{"formula": "monoclinic ZrO2", "sg": "P21/c", "case": "Se substitutional on O, charge -1, spin 1/2, on the O site with 3 Zr at a mean 2.09 Å, about C1 symmetry, nucleus: Zr with 6 O at 2.14 to 2.27 Å and 1 Se at 2.49 Å, with the most spin", "xc": "DD-PBE0 on HSE06 geometries", "remark": "not checked against measurements", "CQ(⁹¹Zr) [MHz]": -27.4}
{"formula": "reaction Si3H8* → SiH3SiH2* + SiH3* on Ni/Si-terminated NiSi(111) precovered with 1.9 (EtCp) per nm²", "case": "1.54 nm² surface supercell", "xc": "rev-vdW-DF2", "remark": "this method missed its lab check on clean surfaces' barriers; the barrier may be too high, as the path starts above the reactants' lowest state; the saddle has no imaginary mode on a rigid slab; an earlier saddle may be higher", "reaction barrier measured from the adsorbed reactant [eV]": 0.67, "activation energy of the reverse reaction from the separately adsorbed products [eV]": 2.09, "ETS relative to the gas-phase reactant [eV]": 0.04}
{"formula": "Pca2_1 Hf0.5Zr0.5O2:Mg with 3.12% Mg on the cation sublattice and 1.56% compensating plus 1.56% uncompensated V_O on the O sublattice", "case": "fully relaxed, one Zr16Hf15MgO62 special quasirandom structure (SQS), single-domain, x_1 along the long axis and x_3 along P, with P referenced to fluorite", "xc": "r2SCAN", "remark": "not checked against measurements", "33 component of the piezoelectric stress tensor e [C/m²]": -1.04, "31 component of the piezoelectric stress tensor e [C/m²]": -1.16, "32 component of the piezoelectric stress tensor e [C/m²]": -1.30, "15 component of the piezoelectric stress tensor e [C/m²]": -0.08, "24 component of the piezoelectric stress tensor e [C/m²]": 0.90}
{"formula": "orthorhombic Hf0.5Zr0.5O2 between W(001) electrodes with 6.0 more O per nm²", "case": "Zr atom (bonded to 7 O at 2.05 to 2.49 Å; 2.3 Å from the defect's centre; 3.0 Å into the orthorhombic Hf0.5Zr0.5O2 from the electrode's outer plane that the polarization points towards) at an O vacancy (2.1 Å into the orthorhombic Hf0.5Zr0.5O2 from the electrode's outer plane that the polarization points towards) in a stack", "xc": "PBEsol ΔSCF on r2SCAN geometries", "remark": "atoms' shifts narrowly missed their lab check; one small model of the interface; the stack has a lower, rebuilt form; without the defect, a final state screened by an electron from the metal, up to 1 eV under the poorly screened one; a final state screened by an electron from the metal, up to 1 eV under the poorly screened one", "Zr 3d binding energy shift with respect to the same atom without the defect [eV]": 0.21, "initial-state part of the defect-induced Zr 3d BE shift (same atom, with vs. without the defect) [eV]": 0.29, "ΔEB^final(Zr 3d), screening term only, vs. the same atom without the defect [eV]": -0.08}
{"formula": "V_O near the orthorhombic HfO2(100)/amorphous SiO2 interface", "case": "5.0 Å into the amorphous SiO2 from interface 1, total charge 0, reaction: Si-Si + H2O → Si-OH + H-Si", "xc": "RPBE + transition-state theory with a kT/h prefactor", "remark": "one path at one site in one model; may include a change elsewhere in the stack; the start differs between HSE06 and r2SCAN; not checked against measurements", "log10 kf (kf in s⁻¹, ZPE-corrected) at 125 °C": -2.3, "log10 kf (kf in s⁻¹, ZPE-corrected) at 400 °C": 4.2}
{"formula": "amorphous InGaZnO4", "case": "Zn atom (bonded to 4 O; 3.80 Å from the defect) at an O vacancy holding one H (charge -1; as H on metal; the missing O was bonded to 3 In; nearest metals In at 1.7 Å, In at 1.8 Å, In at 2.2 Å, Zn at 3.1 Å and In at 3.2 Å)", "xc": "HSE06 on r2SCAN geometries", "remark": "such values missed their lab check; a learned potential made the glass; it may ionize in a larger cell; metals trap two of the electrons, and in HSE06 such forms are almost never as stable as charge +1", "⁶⁷Zn quadrupole coupling constant (C_Q) [MHz]": 20.1}
{"formula": "w-AlN", "case": "complex of a Hf substitutional on Al and a Sc substitutional on Al, charge -1, spin 1, about Cs symmetry, nucleus: Hf with 5 N at 2.05 to 2.79 Å, part of the defect and with the most spin", "xc": "DD-PBE0 on HSE06 geometries", "remark": "hardly checked against measurements for such a metal; the orbital term is left out, and may be large; the isotropic part lacks core polarization", "isotropic hyperfine coupling constant of ¹⁷⁷Hf [MHz]": 51.0, "axial part (A∥ − A_iso)/2 of the ¹⁷⁷Hf hyperfine tensor [MHz]": 6.16}
{"formula": "rutile GeO2", "case": "Tc substitutional on Ge, charge -1, S = 1, approximately D2h symmetry", "xc": "r2SCAN on HSE06 geometries", "total germanium spin population [electrons]": 0.01, "total oxygen spin population [electrons]": 0.39, "total technetium spin population [electrons]": 1.60}
{"formula": "Ru", "sg": "Fm-3m", "case": "under equibiaxial tensile strain in the (100) plane, relaxed along the normal", "xc": "r2SCAN", "remark": "not checked against measurements; run without spin, though a magnetic state lies lower at the highest stress; in r2SCAN an instability sets in before the peak", "theoretical strength σth under biaxial loading (first maximum of true stress vs. strain) [GPa]": 35.0, "in-plane equibiaxial strain ΔL/L0 at the stress peak [%]": 11.3, "σ_ideal/M_biaxial": 0.069}
{"formula": "(Zn, Si)-codoped w-AlN with Zn on 16.7% and Si on 16.7% of cation sites", "case": "(0001) film, in-plane biaxial strain -2%, a single quasi-random Al32Zn8Si8N48 configuration, best (lowest) unconstrained path found for reversing P in 48 f.u.", "xc": "LDA", "remark": "not checked against measurements", "polarization switching barrier [meV per formula unit]": 99.3}
{"formula": "amorphous In-Zn oxide (In:Zn = 1:2)", "case": "12 O atoms (those within 4 Å of the defect) at an O vacancy holding one H (charge +1; as H on metal; the missing O was bonded to 2 In and 1 Zn; nearest metals Zn at 1.8 Å, In at 2.0 Å, In at 2.3 Å, In at 3.2 Å and Zn at 3.5 Å)", "xc": "r2SCAN", "remark": "not checked against measurements; a learned potential made the glass; without the cell's charged background, about 0.2 eV higher per unit of positive charge", "average defect-induced change in the initial-state O 1s binding energy of the same atoms [eV]": 0.15}
{"formula": "diamond-cubic Ge", "sg": "Fd-3m", "case": "Bi on Ge's site next to P on Ge's site, at the measured lattice, charge +1, spin 1/2, about Cs symmetry", "xc": "DD-PBE0 on HSE06 geometries", "remark": "this charge is never the stable one", "total bismuth spin population [electrons]": 0.11, "total germanium spin population [electrons]": 0.70, "total phosphorus spin population [electrons]": 0.19}
{"formula": "clean anatase TiO2(101)", "case": "C atom (bonded to 3 H and C) of intact adsorbed EtOH, at a coverage of 0.86/nm²", "xc": "HSE06 ΔSCF on r2SCAN+rVV10 geometries", "C 1s binding energy (referenced to the vacuum level of the adsorbate-free surface, calibrated to one measured line) [eV]": 290.46}
{"formula": "non-crystalline In-Ga oxide of metal composition In:Ga = 1:5", "case": "O atom (bonded to 3 Ga; 3.75 Å from the defect) at an O vacancy (charge +2; the missing O was bonded to 3 Ga; nearest metals Ga at 2.1 Å, Ga at 2.3 Å, Ga at 2.7 Å, Ga at 2.7 Å and Ga at 3.8 Å)", "xc": "LAK on r2SCAN geometries", "remark": "such values missed their lab check; a learned potential made the glass", "oxygen-17 quadrupolar coupling C_Q [MHz]": 3.62}
{"formula": "HfI2 + H → HfI + HI reaction with all species adsorbed on Hf/N-terminated HfN(100)", "xc": "harmonic transition-state theory on optB88-vdW//rev-vdW-DF2", "remark": "the same calculation in rev-vdW-DF2 missed its lab check on barriers; freeing the products takes more than this barrier; a reactant or product has no intact minimum", "log10 k_fwd (s⁻¹ per site, unit coverages) at 200 °C": -19.2, "log10 k_fwd (s⁻¹ per site, unit coverages) at 300 °C": -13.5, "log10 k_fwd (s⁻¹ per site, unit coverages) at 400 °C": -9.5}
{"formula": "corundum (Al2O3)", "case": "S substitutional on O, defect charge 0, C2 point symmetry", "xc": "PBEsol at r2SCAN's lattice", "mean separation of the defect's sulfur atom from 2 neighbouring aluminum atoms [Å]": 2.090}
{"formula": "*Al(N(CH3)2)2(Me-amd) → *Al(N(CH3)2)2 + *Me-amd over RuAl(110) (Al/Ru-terminated)", "case": "Me-amd: N,N'-dimethylacetamidinate", "xc": "rev-vdW-DF2", "remark": "this method missed its lab check", "reaction barrier measured from the adsorbed reactant [eV]": 0.31, "ETS relative to the gas-phase reactant [eV]": -2.38}
{"formula": "amorphous 2:1:3 indium-gallium-zinc oxide", "case": "O atom (bonded to 1 In, 1 Ga and 1 Zn; 2.84 Å from the defect) at interstitial H (charge -1; as a hydroxyl; nearest metals Zn at 2.4 Å, Ga at 2.4 Å, Zn at 2.4 Å, Zn at 2.7 Å and Ga at 3.1 Å)", "xc": "r2SCAN", "remark": "such values missed their lab check; a learned potential made the glass; it may ionize in a larger cell; metals trap two of the electrons, and in HSE06 such forms are almost never as stable as charge +1", "oxygen-17 quadrupolar coupling C_Q [MHz]": 5.11, "ηQ": 0.53}
{"formula": "reactant complex of the gas-phase protolysis MoOCl3 + (CH3)2NNH2 → MoO(CH3N(CH3)NH)Cl2 + HCl", "case": "multiplicity = 2", "xc": "ωB97M-V//ωB97X-D3(BJ)", "remark": "not checked against measurements", "enthalpy change from the free reactants at 298 K [kJ/mol]": -139.3}
{"formula": "non-crystalline In-Zn oxide of metal composition In:Zn = 1:5", "case": "O atom (bonded to 1 In and 3 Zn; 3.80 Å from the defect) at interstitial H (charge -1; as a hydroxyl; nearest metals Zn at 2.4 Å, Zn at 2.6 Å, Zn at 2.7 Å, Zn at 2.9 Å and Zn at 3.0 Å)", "xc": "LAK on r2SCAN geometries", "remark": "such values missed their lab check; a learned potential made the glass; it may ionize in a larger cell; metals trap two of the electrons, and in HSE06 such forms are almost never as stable as charge +1", "oxygen-17 quadrupolar coupling C_Q [MHz]": -3.51}
{"formula": "periclase (MgO)", "case": "Ga substitutional on Mg, charge 0, spin 1/2, about Oh symmetry, nucleus: Mg with 6 O at 2.10 Å, 5.95 Å from the atom with the most spin, mean of 12 alike", "xc": "PBEsol on HSE06 geometries", "remark": "this charge is never the stable one; the isotropic part lacks core polarization", "isotropic HFCC of magnesium-25 [MHz]": -2.00, "b(²⁵Mg) = (A∥ − a)/2 [MHz]": -0.02}
{"formula": "oxygen interstitial (O_i) in the vicinity of the monolayer MoS2/a-HfO2 interface", "case": "0.4 Å into the monolayer MoS2 from interface 1, bonded to 3 Hf at charge +1, bonded to 3 Hf at charge -2, Fermi level at the VBM of monolayer MoS2, against O2 molecules", "xc": "HSE06+D3(BJ)", "remark": "one site in one model; its depth differs with its charge; not checked against measurements", "E_form(q = -1) [eV]": 2.22, "E_form(q = -2) [eV]": 2.89}
{"formula": "gaseous Co(CO)(NO)(py)", "case": "name: carbonyl(nitrosyl)(pyridine)cobalt", "xc": "binary-encounter-Bethe (BEB) theory on G0W0 levels//ωB97X-D3(BJ)", "remark": "not checked against measurements; spin-contaminated", "total cross section for ionization by electron impact at 8 eV [Å²]": 0.186, "total cross section for ionization by electron impact at 10 eV [Å²]": 0.901, "total cross section for ionization by electron impact at 12 eV [Å²]": 1.81, "total cross section for ionization by electron impact at 15 eV [Å²]": 3.61, "total cross section for ionization by electron impact at 20 eV [Å²]": 7.94, "total cross section for ionization by electron impact at 30 eV [Å²]": 14.9}
{"formula": "α-cristobalite SiO2(101) with 4.9 single silanols per nm²", "case": "band of the bend of OH bonded to Si (mixed with the Si-O stretch of OH bonded to Si; motion of the slab's own bonds; the lower in wavenumber of 2 such; 3 modes per cell) at the reacting site after the step B-O-H* + HfCl4 → B-O-HfCl3* + HCl (earlier: BCl3 binds at O-H and loses Cl as HCl, then H2O replaces the grafted group's Cl with OH, releasing HCl (twice)), 1.6 nm² cell", "xc": "r2SCAN+rVV10", "remark": "such values missed their lab check in r2SCAN+rVV10; the product may have lower forms", "intensity-weighted harmonic frequency ΣI_iω_i/ΣI_i [1/cm]": 881}